N12 predicts that V(H)[0] (site 1 of 2) in HfSeH₂ (R3m) (supercell size: 32 atoms, reference: pure elements) (remark: doubtful: it includes the strain energy of another functional's geometry) has an E_form of 0.61 eV.

hybrid DFT (HSE06) predicts that the (110) face of MnFeNiGa (F4̄3m) (8.0 Å slab) (remark: doubtful: it includes the strain energy of another functional's geometry) has a γ_surf of 0.80 J/m².

DFT-PBEsol predicts that Bi(Nb) in La₃NbO₇ (Cmcm) (on 1 of 4 sublattice sites) has a substitution energy E_sub of 6.81 eV.

DFT-PBEsol gives the (110) surface of TiV4Pt5 (P4/mmm) (7.6 Å film) a γ_surf of 2.90 J/m².

DFT-PBEsol predicts that the (0001) face of Pt₃Ag₂ (R3̄m) (11.7 Å slab) has an electron work function of 5.96 eV.

hybrid DFT (HSE06) gives the (10-11) surface of Pt4Ag (R-3m) (9.5 Å film) an electron work function of 5.28 eV.

rev-vdW-DF2 gives the (100) surface of CsCuF3 (I4/mcm) (12.9 Å film) (remark: doubtful: it includes the strain energy of another functional's geometry) a γ_surf of 0.37 J/m².

DFT (LDA) predicts that a neutral Te-on-Zn antisite in BeZnTe2 (P3m1) (36-atom cell, from the pure elements) (remark: doubtful: it includes the strain energy of another functional's geometry) has an E_form of 2.65 eV.

hybrid DFT (HSE06) gives Mo substituting for W (next to 8 Nb) in TaNb3W4 (Pmmm) (6.25% Mo) a DOS near E_F (about ±0.4 eV) of 0.651 states/eV per atom.

BEEF-vdW gives a slab cut parallel to the (100) plane of Co₃PtNi₂ (slab thickness of about 11 Å, indexed in the ordered cell, Ni atoms nearest the surface replaced with Fe) a magnetic moment of 1.40 μB per atom.

HISS predicts that In substituting for Ag in Pd2AgSe4 (I41/amd) (1 in 4) has a DOS near E_F (about ±0.4 eV) of 0.440 states/eV per atom.

DFT-PBEsol gives Ba₂Ag₂S₂Se (C2/m) an average volume per atom of 27.2 Å3/atom.

DFT-PBEsol gives Ga(In) in Ni₉InSb₂ (P4/mmm) (on 1 of 4 sublattice sites) a substitution energy E_sub of -0.79 eV.

DFT (r2SCAN) predicts that Sn substituting for Sb in La2Cd2PSbO2 (P4mm) (1 in 4) has a cell parameter a of 4.245 Å, a unit-cell parameter c of 9.572 Å, a ⟨d⟩ from the doped site to its 4 NNs of 2.894 Å and a ΔV_atom/V_atom of 0.206 %.

DFT-PBEsol gives Ta₅NbS₈ (Pm) a heat of formation of -1.15 eV/atom.

hybrid DFT (HSE06) predicts that Fe4SiGe3 (Im-3m) has a computed band gap of 0.00 eV.

DFT (LDA) gives Se substituting for S (site 2 of 2) in Sc3InS6 (R3) (1 in 24) (remark: doubtful: it includes the strain energy of another functional's geometry) a substitution energy E_sub of 0.62 eV.

hybrid DFT (HSE06) gives As(Se) (next to 1 Ca, 4 Mg and 1 Mn) in CaMg₂MnSe₄ (Fmmm) (on 1 of 16 sublattice sites) (remark: doubtful: it includes the strain energy of another functional's geometry) a substitution energy E_sub of 2.47 eV.

DFT-PBEsol predicts that Ti3MoC3 (Cmcm) has a lowest zone-centre optic mode frequency (negative when imaginary) of 120.3 1/cm.

hybrid DFT (HSE06) predicts that In substituting for Tl in LiTlZnSe2 (P3m1) (25% In) has a computed largest E_g near the Fermi energy of 1.286 eV and a computed energy gap between occupied and unoccupied states of 1.286 eV.

DFT (r2SCAN) predicts that Cd(Ga) in NiGaF₆ (R3̄) (on 1 of 4 sublattice sites) has a DOS near E_F (about ±0.4 eV) of 0.180 states/eV per atom, a spin polarization near E_F of 44.40 %, a net spin magnetisation per cell of 4.426 Bohr magnetons and a max. atomic spin moment m_s of 2.130 Bohr magnetons.

DFT-PBEsol gives La₂PSe (C2/c) an average volume per atom of 27.0 Å3/atom.

DD-r2SCANH predicts that V(O)[0] (next to 2 Ti) in SrMg₂Ti₂O₇ (Imm2) (24-atom supercell) has a computed largest E_g near the Fermi energy of 2.384 eV and a computed energy gap between occupied and unoccupied states of 1.805 eV.

DFT (r2SCAN) predicts that Pbᵢ[0] in PbCd₅S₂Se₄ (Cm) (supercell size: 36 atoms, reference: pure elements) has an E_form of 1.76 eV.